DFT results

[r²SCAN+rVV10] Sr2RuFeO6 [No. 12], v_Sr^0 defect, supercell size: 40 atoms: calculated gap between the highest occupied and lowest unoccupied levels = 0.000 eV
[HSE] PbSnSeTe [No. 25], Bi_Te defect (next to 4 Pb and 2 Sn), site fraction 1/8: calculated gap between the highest occupied and lowest unoccupied levels = 0.000 eV